Computed values

With r2SCAN+rVV10, we obtain for 121Sb Mössbauer spectroscopy of trigonal Cl6HgSbTl in P-31c, no. 163 a chemical isomer shift of antimony with respect to InSb of -10.82 mm/s, a Sb Mössbauer quadrupole coupling constant e²qQ of -0.19 mm/s, a Sb-site Vzz of 0.44 ×10²¹ V/m² and an antimony electric field gradient (EFG) asymmetry parameter of 0.00.

With r²SCAN, we obtain for orthorhombic AlPdPt14 in Amm2, no. 38 a magnitude of the Al quadrupole coupling constant of 1.81 MHz and a highest Al NQR frequency of 0.499 MHz.

Calculations on Pt(SO4)2 in P21/c with r2SCAN+rVV10 yield an effective mass of electrons of 14.00 m_0.

Calculations on NpTa2N5 in Cmcm with r²SCAN yield an energy offset ΔE to the next same-spin valence band of 0.03 eV.

With r2SCAN+rVV10, we obtain for monoclinic AsLa6P2Sb3 in C2/m, no. 12 an imaginary part of the interband dielectric function at 3 eV of 10 and an imaginary part of the interband dielectric function at 5 eV of 7.8.

With r²SCAN, we obtain for Cu6Al in R-3 a magnitude of the Al quadrupole coupling constant of 0.718 MHz and a highest Al NQR frequency of 0.215 MHz.

Calculations on BaAl2Sn2 in P4/nmm with HSE06 yield a calculated energy band gap of 0.00 eV.

Calculations on orthorhombic Cu2NiTe4 in Imma, no. 74 with r²SCAN yield a mean Bader basin volume V_Bader of Cu of 14.9 Å³, a mean Bader basin volume V_Bader of Ni of 12.5 Å³ and a mean Bader basin volume V_Bader of Te of 30.1 Å³.

Calculations on monoclinic Ge2Pt3Sr in C2/m, no. 12 with r²SCAN yield a shortest Pt–Ge distance of 2.46 Å and a shortest Sr–Pt distance of 3.24 Å.

With r²SCAN, we obtain for tetragonal AsMg3N in P4/mbm, no. 127 a shortest Mg–N distance of 2.11 Å and a shortest Mg–As distance of 2.85 Å.

Calculations on monoclinic BaMn2O4 in P21/m, no. 11 with r2SCAN+U yield an energy above the hull (EAH) of 11 meV/atom and a density of 5.29 g/cm³.

Calculations on rhombohedral O18Sc2Se6Sr3 in R-3c, no. 167 with r²SCAN yield an energy spacing of the two uppermost valence bands of 0.00 eV.